Q: What does PBEsol give for Pt2B (space group Pnnm)?
A: The elastic Debye temperature is 271.8 K.

Q: What does SevenNet-l3i5 (machine-learned potential) give for Mn3VCr3Ru (space group Pmmm)?
A: The elastic Debye temperature is 417.5 K.

Task: estimate the PBEsol result for Zr2PtSi2 (space group Immm).
Answer: elastic Debye temperature 449.8 K

Task: estimate the MACE-MPA-0 (machine-learned potential) result for rhombohedral Na₂Sc₂TiSn₃O₁₂ (space group R3, rhombohedral).
Answer: elastic Debye temperature 542.5 K